Calculated properties

## FrRbK2Br4 in P2/m, no. 10
DFT (r2SCAN) results
density: 3.554 g/cm³
mean distance to the nearest neighbour: 3.378 Å
lattice constant a: 8.444 Å
lattice constant b: 4.857 Å
lattice constant c: 8.519 Å
β of the conventional cell: 109.2 °

## Sc5As4Se in Immm, no. 71, (0 1 0) surface, 5.4 Å thin film
hybrid DFT (HSE06) results
work function: 3.46 eV

## SiGe2N4 in P21/m, no. 11, B_{Ge} defect (site 2 of 2), 1 of 8 replaced
TPSS results
remark: doubtful: the moment doesn't fit the electron count, so bands are partly filled on this k-mesh
computed widest gap near the Fermi level: 2.989 eV
computed gap between filled and empty levels: 0.000 eV

## ZnMn2SnO6 in R3, no. 146, neutral V_{Mn} defect (site 1 of 2), 40-atom simulation cell
BLYP results
net spin moment of the cell: 25 μB
largest spin moment on one atom: 3.951 μB

## AgInPtO4 in Imma, Ni substituting for Ag, 1 in 4
DFT (r2SCAN) results
lattice constant a: 6.280 Å
lattice constant b: 6.529 Å
lattice constant c: 9.010 Å
mean distance from the doped site to its 4 nearest neighbours: 2.091 Å
change in volume per atom: -2.206 %

## Hf2Ta2C3 in P-1, no. 2
DFT (r2SCAN) results
density of states within about 0.4 eV of the Fermi level: 0.265 states/eV per atom

## Sn3GeSi10 in R3m, no. 160, neutral V_{Sn} defect (site 1 of 3), 42-atom supercell, referenced to the pure elements
DFT (r2SCAN) results
remark: doubtful: a label or description may not fit the structure that was computed
formation energy: 1.82 eV

## MgCd2Zn3S6 in P3m1, no. 156, Cl_{S} defect (site 3 of 6), 1 of 24 replaced
hybrid DFT (HSE06) results
remark: doubtful: it includes the strain energy of another functional's geometry
substitution energy: 1.19 eV

## Y5Sb3 in P63/mcm, no. 193, In_{Sb} defect, 1 of 12 replaced
OFR2 results
density of states within about 0.4 eV of the Fermi level: 0.775 states/eV per atom

## Pd5Zn4Al in P4/mmm, no. 123, (1 1 0) surface, 8.8 Å thin film
DFT (r2SCAN) results
work function: 4.74 eV

## HfNAt in Pmmn, no. 59, freestanding sheet, number of layers: 2
HSE06+D3 results
cleavage energy: 0.20 J/m²

## Ga4Al4Te3Se5 in P3m1, no. 156, Cl_{Se} defect (site 2 of 5), 1 of 20 replaced
r2SCAN+D3(BJ) results
lattice constant a: 3.875 Å
lattice constant c: 33.16 Å
mean distance from the doped site to its 3 nearest neighbours: 2.713 Å
change in volume per atom: -0.051 %